DFT results

[GGA-PBEsol] β-Ge2Mo(110) slab (space group I4/mmm), 7.1 Å thick (remark: doubtful: it includes the strain energy of another functional's geometry): surface energy = 1.89 J m⁻²
[LDA] FeNiB2 (space group Pmc21), (010) surface, 7.8 Å film (remark: doubtful): surface energy = 3.43 J m⁻²
[GGA-PBE] C40 NbSi2(0001) slab (space group P6_222), 8.8 Å thick (remark: doubtful: it includes the strain energy of another functional's geometry): surface energy = 2.28 J m⁻²
[PET-OMat-S (machine-learned potential)] Si2TiZr(010) slab (space group Pmc2_1), 15.5 Å thick: surface energy = 2.14 J m⁻²
[GGA-PBE] Hf3TiC2N2 (space group P4mm), (110) surface, 6.8 Å film: surface energy = 1.46 J m⁻²
[PET-OMAD-S (machine-learned potential)] GaPRu2(100) slab (space group P2_1), 4.8 Å thick: surface energy = 1.59 J m⁻²
[revTPSS] Te-I(0001) slab, 10.0 Å thick: surface energy = 0.41 J m⁻²
[LDA] body-centered cubic Mo(111) slab, 3.6 Å thick (remark: doubtful: it includes the strain energy of another functional's geometry): surface energy = 3.48 J m⁻²; vs experimental value: Mo (bcc, Im-3m): mean surface energy 2.2 J/m²
[MACE-MPA-0 (machine-learned potential)] alpha-cristobalite-like CO2(001) slab (space group P4_12_12), 7.0 Å thick: surface energy = -0.45 J m⁻²
[GGA-PBEsol] Pt2GeSi (space group Pmn21), (100) surface, 3.6 Å film: surface energy = 1.14 J m⁻²
[MACE-MPA-0 (machine-learned potential)] PdNiSi2 (space group P21/m), (010) surface, 8.5 Å film: surface energy = 1.58 J m⁻²
[PET-MAD-S 1.6 (machine-learned potential)] OSTh(100) slab (space group P4/nmm), 5.9 Å thick: surface energy = 1.25 J m⁻²
[GGA-PBE] Mn3Sn(0001) slab (space group P6_3/mmc), 8.5 Å thick (remark: doubtful: it includes the strain energy of another functional's geometry): surface energy = 1.63 J m⁻²
[GGA-PBEsol] Y3AlO6 (space group Cm), (010) surface, 3.5 Å film: surface energy = 0.94 J m⁻²
[GGA-PBE] phenacite-type Ge3N4(0001) slab, 4.6 Å thick (remark: doubtful: it includes the strain energy of another functional's geometry): surface energy = 1.99 J m⁻²
[GGA-PBE] baddeleyite-type O2Ti(001) slab (space group P2_1/c), 7.4 Å thick (remark: doubtful: it includes the strain energy of another functional's geometry): surface energy = 0.52 J m⁻²; vs experimental value: O2Ti (rutile, P42/mnm): mean surface energy 2.2 J/m² (surface enthalpy)
[PET-MAD-S 1.6 (machine-learned potential)] MoTa2W2(010) slab (space group Fmm2), 6.8 Å thick: surface energy = 3.01 J m⁻²
[GGA-PBEsol] FeMnV2(110) slab (space group P4/mmm), 8.0 Å thick (remark: doubtful): surface energy = 3.01 J m⁻²
[GGA-PBEsol] α-Pt2Si(101) slab, 9.8 Å thick: surface energy = 1.52 J m⁻²
[PW91] Fe(111) slab (space group Fm-3m), 5.9 Å thick (remark: doubtful: it includes the strain energy of another functional's geometry): surface energy = 2.63 J m⁻²; vs experimental value: Fe (phase not stated): mean surface energy 2.1 J/m² (generally measured just below melting point)
[GGA-PBEsol] AlTiW(001) slab (space group Fmm2), 14.0 Å thick: surface energy = 2.33 J m⁻²
[SevenNet-0 (machine-learned potential)] BaSe2(010) slab (space group C2/c), 9.6 Å thick (remark: doubtful): surface energy = 0.46 J m⁻²
[GGA-PBEsol] rock-salt ZrC (space group Fm-3m), (001) surface, 11.7 Å film: surface energy = 1.82 J m⁻²; vs experimental value: ZrC (Fm-3m): mean surface energy 0.9 J/m²
[PET-OMat-S (machine-learned potential)] MgO3Si(11-20) slab (space group R3c), 4.9 Å thick: surface energy = 0.99 J m⁻²
[PW91] CuGe2Ir(010) slab (space group Pnnm), 6.6 Å thick (remark: doubtful: it includes the strain energy of another functional's geometry): surface energy = 1.22 J m⁻²
[LDA] AlAs4Ga3(010) slab (space group Cm), 5.9 Å thick: surface energy = 0.78 J m⁻²
[r²SCAN] AlBN2(11-20) slab (space group R3m), 8.5 Å thick: surface energy = 1.37 J m⁻²
[PBEsol+D3(BJ)] ClFLi2(110) slab (space group P4/mmm), 4.8 Å thick (remark: doubtful: the cells may differ in a second way, such as a distortion that only some of them made, so their differences needn't come from the stated change): surface energy = 0.25 J m⁻²
[GGA-PBEsol] Al2AsP (space group P3m1), (11-20) surface, 11.9 Å film: surface energy = 0.80 J m⁻²
[PET-OMAD-S (machine-learned potential)] P2W(010) slab (space group Cmc2_1), 22.3 Å thick: surface energy = 1.43 J m⁻²
[GGA-PBEsol] hexagonal Li3P (space group P63/mmc), (10-10) surface, 14.6 Å film: surface energy = 1.51 J m⁻²
[WC] NiP(010) slab (space group Pbca), 10.3 Å thick (remark: doubtful: it includes the strain energy of another functional's geometry): surface energy = 1.22 J m⁻²